AM05 run on Pd₃V (Pm-3m), (001) biaxial strain, ε = -0.5% (remark: doubtful) finished: avg. Fermi velocity v_F = 2.108 10⁵ m/s
r²SCAN run on Ba2ZnMg (Imm2), on the lattice of Ba2ZnAl finished: avg. Fermi velocity v_F = 3.588 10⁵ m/s
DFT-LDA run on L12 Rh₃Ti finished: avg. Fermi velocity v_F = 3.953 10⁵ m/s
HSE run on GaSr₃ (P4/mmm) (remark: doubtful) finished: avg. Fermi velocity v_F = 4.130 10⁵ m/s
GGA-PBEsol run on InHf₂N (R-3m), -1% [11-20] uniaxial strain (remark: doubtful) finished: avg. Fermi velocity v_F = 4.604 10⁵ m/s
BEEF-vdW run on AsAlNSb (P3m1), at the lattice parameters of InAlNSb (remark: doubtful) finished: avg. Fermi velocity v_F = 7.045 10⁵ m/s
r²SCAN run on ScBi (Pm-3m) (remark: doubtful) finished: avg. Fermi velocity v_F = 2.875 10⁵ m/s
HSE run on HgSe (P6₃/mmc) finished: avg. Fermi velocity v_F = 2.293 10⁵ m/s
r²SCAN run on MgSn (Pm-3m) (remark: doubtful) finished: avg. Fermi velocity v_F = 13.98 10⁵ m/s
r²SCAN run on Cu3Au-type Cu₃Pt (remark: doubtful) finished: avg. Fermi velocity v_F = 5.547 10⁵ m/s
r²SCAN run on GaSn₃ (Pm-3m), at the lattice parameters of Cu₃Ga (remark: doubtful) finished: avg. Fermi velocity v_F = 14.69 10⁵ m/s
GGA-PBEsol run on SmAg2Zn (R-3m) finished: avg. Fermi velocity v_F = 1.042 10⁵ m/s, degree of spin polarisation around E_F = 86.85 %, maximum atom-resolved spin moment = 5.491 Bohr magnetons, total energy with respect to the C2/c structure = 31.09 meV atom⁻¹
HISS run on AgCu (Pmma) (remark: doubtful) finished: avg. Fermi velocity v_F = 13.60 10⁵ m/s
GGA-PBEsol run on NiAs-type ScTe (remark: doubtful) finished: avg. Fermi velocity v_F = 3.149 10⁵ m/s
GGA-PBEsol run on Bi₂Zn (P-3m1) finished: avg. Fermi velocity v_F = 7.902 10⁵ m/s
LAK run on InAgSeTe (R3m), (0001) biaxial strain, ε = +2.4% (remark: doubtful) finished: avg. Fermi velocity v_F = 3.213 10⁵ m/s